DFT results

Q: What does r2SCAN+rVV10 give for MnCo4 (space group I4/m)?
A: The energy of formation is -0.02 eV/atom.

Q: What does r2SCAN give for the (11$\bar{2}$0) face of NiAs-type ScTe (14.1 Å film)?
A: The surface energy is 0.76 J/m2.

Task: estimate the r2SCAN result for the (101) face of FeCo$_{3}$Ga$_{2}$ (space group P4/mmm) (10.8 Å film) (remark: doubtful).
Answer: net moment 1.16 μB/atom

Q: What does PBEsol give for Ga2In2P3As (space group Cmm2)?
A: The elastic Debye temperature is 329.0 K.

Task: estimate the PBEsol result for a slab cut parallel to the (110) plane of Zr$_{3}$Fe$_{2}$Cu (about 9 Å thick, with Au for the outermost Cu).
Answer: density of states within about 0.2 eV of the Fermi level 0.832 states/eV per atom

Q: What does r2SCAN give for the (110) face of RuFeIrSi (space group F$\bar{4}$3m) (6.2 Å film)?
A: The density of states within about 0.2 eV of the Fermi level is 0.549 states/eV per atom, the spin polarisation near the Fermi level is 13.89 % and the largest spin moment on one atom is 3.424 μB.

Q: What does r2SCAN give for a neutral Ni vacancy (site 4 of 4) in Ni$_{9}$Ga$_{2}$As (space group P4/mmm) (48-atom cell)?
A: The density of states within about 0.4 eV of the Fermi level is 0.646 states/eV per atom, the spin polarisation near the Fermi level is -30.59 %, the net spin moment of the cell is 6.83 μB and the largest spin moment on one atom is 0.403 μB.

Q: What does HISS give for the (100) surface of Sc2SbBi (space group Pbcm) (8.3 Å film) (remark: doubtful: it includes the strain energy of another functional's geometry)?
A: The surface energy is 0.94 J/m2.

Q: What does OFR2 give for TiMnFeCo (space group F$\bar{4}$3m) (remark: doubtful)?
A: The density of states within about 0.2 eV of the Fermi level is 0.603 states/eV per atom, the mean Fermi velocity is 1.881 10⁵ m/s, the spin polarisation near the Fermi level is 52.60 % and the largest spin moment on one atom is 2.837 μB.

Q: What does MACE-MPA-0+D3(BJ) (machine-learned potential) give for Sb$_{2}$Se$_{2}$S (space group Cm)?
A: The volume is 25.2 Å³/atom.

Task: estimate the HLE16 result for α-MgCl$_{2}$ (space group R$\bar{3}$m) (remark: doubtful).
Answer: hole mass (harmonic mean over directions) 2.448 m_e

Q: What does r2SCAN give for Au incorporated on the Cu sublattice in CuAl$_{5}$ (space group P$\bar{3}$m1) (1 in 4)?
A: The lattice constant a is 2.826 Å, the lattice constant c is 13.28 Å, the mean distance from the doped site to its 12 nearest neighbours is 2.741 Å and the change in volume per atom is 1.641 %.

Q: What does TPSS give for a neutral Sb vacancy in AgSbS$_{2}$ (space group P$\bar{1}$) (32-atom cell)?
A: The theoretical widest gap near the Fermi level is 0.888 eV and the theoretical gap between filled and empty levels is 0.000 eV.
When undoped AgSbS2 (phase not stated) is measured, the band gap is 1.73 eV.

Task: estimate the r2SCAN-L result for the (110) face of La$_{5}$P$_{4}$S (space group I4/mmm) (11.9 Å film).
Answer: work function 2.88 eV

Q: What does PBEsol give for NaLiSeO4 (space group I-4)?
A: The static permittivity is 4.8.

Task: estimate the WC result for the (110) face of PtAu (space group P4/nmm) (7.9 Å film).
Answer: density of states within about 0.2 eV of the Fermi level 0.862 states/eV per atom

Task: estimate the AM05 result for cubic TiAl$_{3}$.
Answer: density of states within about 0.4 eV of the Fermi level 0.560 states/eV per atom

Task: estimate the MS-PBEl result for the (110) face of TiIrZnGa (space group F$\bar{4}$3m) (12.9 Å film) (remark: doubtful: it includes the strain energy of another functional's geometry).
Answer: surface energy 1.65 J/m2

Task: estimate the HSE06 result for Rb$_{4}$K$_{2}$Fe$_{2}$O$_{5}$ (space group Cm).
Answer: theoretical widest gap near the Fermi level 2.640 eV, theoretical gap between filled and empty levels 2.640 eV and largest spin moment on one atom 3.383 μB

Task: estimate the r2SCAN+rVV10 result for KNa$_{2}$CrO$_{4}$ (space group I$\bar{4}$2m).
Answer: theoretical band gap 0.00 eV

Q: What does PBEsol give for the (001) face of Ag$_{2}$Te$_{3}$ (space group Immm) (9.9 Å film) (remark: doubtful)?
A: The work function is 4.91 eV.

Q: What does PBEsol give for a neutral Sc-on-Mg antisite (site 1 of 2) in Mg3ScPt12 (space group P4/mmm) (32-atom cell, from the pure elements)?
A: The defect formation energy is -2.10 eV.

Task: estimate the r2SCAN result for Pt substituting for Rh (site 2 of 2) in NbRh (space group P2/m) (1 in 12).
Answer: substitution energy -0.60 eV

Task: estimate the LC-ωPBE result for Hg$_{6}$SeTe$_{5}$ (space group P2).
Answer: theoretical widest gap near the Fermi level 5.899 eV and theoretical gap between filled and empty levels 5.899 eV